Simulation summary

Within SevenNet-l3i5 (machine-learned potential), PdFe₄Co₄Ni (P4mm, #99) is found to have an elastic constant C44 of 103.7 GPa, a Poisson's ratio (Hill average) of 0.368, a longitudinal speed of sound in a polycrystal of 5.714 km/s, a transverse speed of sound in a polycrystal of 2.614 km/s and an elastic Debye temperature of 382.9 K.
AgTlGeF6 (F-43m) was studied in HSE06@PBE, where its calculated band gap equals 5.05 eV.
Within rev-vdW-DF2, Sn2HfF8 (C2/m) (+1.5% biaxial strain in the (001) plane) is found to have a calculated band gap of 4.01 eV.
Within r²SCAN, Ca3Sc3Sn2TaO14 (P321) (at 3 GPa) is found to have a hole mass (harmonic mean over directions) of 1.744 m_e.
RhLi7 (Fm-3m) was studied in DFT-LDA, where its density of states within about 0.2 eV of the Fermi level equals 0.404 states/eV per atom.
Within PET-OMat-S (machine-learned potential), Ba2SrSb2 (P-3m1) is found to have a lowest optical phonon at the zone centre (negative if imaginary) of 55.47 cm⁻¹.
Within r²SCAN, Ni₉ZnBi₂ (P4/mmm, #123) (on the lattice of Ni9ZnSb2) is found to have a mean distance to the nearest neighbour of 2.510 Å and a mean distance from the Bi site to its 12 nearest neighbours of 2.618 Å.
Within r2SCAN+D3(BJ), Sn2PSe2 (R-3m) (+1.6% uniaxial strain along [11-20]) is found to have a mean transverse strain of -0.467 %.
yuanjiangite (SnAu) was studied in r²SCAN, where its density of states within about 0.2 eV of the Fermi level equals 0.310 states/eV per atom, its mean Fermi velocity equals 11.89 10⁵ m/s, its shear modulus (Hill average) equals 23.02 GPa, its Young's modulus (Hill average) equals 63.48 GPa, its elastic constant C11 equals 110.2 GPa and its elastic constant C12 equals 79.89 GPa. In the lab, it shows a Young's modulus of 71 GPa (δ, polycrystal, resonance).
CaP₂S₄ (I4/m, #87) was studied in GGA-PBEsol, where its lowest optical phonon at the zone centre (negative if imaginary) equals -190.4 cm⁻¹.
Within WC, Mg₂Pd₅Ag₃Au₂ (Cm, #8) (at 2.5 GPa) is found to have a volume of 15.6 Å³/atom.
Co2Al3 (P-3m1) was studied in GGA-PBEsol, where its density equals 4.961 g/cm³, its mean distance to the nearest neighbour equals 2.400 Å, its lattice constant a equals 3.987 Å, its lattice constant c equals 4.833 Å and its mean distance from the Al site to its first shell of neighbours equals 2.593 Å.
Within PBEsol+DMFT, La₆Co₂Pd (P-31c, #163) is found to have a largest lasting moment of a d shell in the paramagnet of 0.028 μB, a largest instantaneous moment of a d shell of 1.385 μB and a mass enhancement of the quasiparticles of 1.021.
Within GGA-PBEsol, BaLaMn₂S₅ (P4/mmm, #123) (at 4 GPa) is found to have a calculated band gap of 0.00 eV.
Within r2SCAN+SOC, ZrMoSi₂C₄ (P3m1, #156) is found to have a calculated band gap of 0.00 eV.
Within GGA-PBEsol, Li4HF3 (Pm-3m) is found to have a static permittivity of 9.7.
Ca2SnN2 (C2/m) was studied in HSE, where its volume equals 16.6 Å³/atom.
Ag₈CuBi₃ (P3m1, #156) was studied in optB88-vdW, where its volume equals 21.4 Å³/atom.
Tl₃GaAlSb₅ (Imm2, #44) (-0.8% biaxial strain in the (010) plane) was studied in OFR2, where its density of states within about 0.2 eV of the Fermi level equals 0.054 states/eV per atom.
PdSn₄ (Ccce, #68) (+3% biaxial strain in the (001) plane) was studied in GGA-PBEsol (remark: doubtful), where its density of states within about 0.2 eV of the Fermi level equals 0.361 states/eV per atom and its energy relative to the unstrained cell equals 10.05 meV/atom.
Within r2SCAN+D3(BJ), TaSn₂Se₆ (C2/m, #12) is found to have a volume of 25.9 Å³/atom.
SnHg₂STe₂ (P3m1, #156) was studied in SG4, where its bulk modulus equals 34 GPa.
Within r2SCANh, LuBiC₃N₆ (R3, #146) (-1% biaxial strain in the (0001) plane) is found to have a calculated band gap of 3.80 eV.
Within HSE, Nb₃Zr₂W₃ (Immm, #71) is found to have a density of states within about 0.2 eV of the Fermi level of 0.773 states/eV per atom.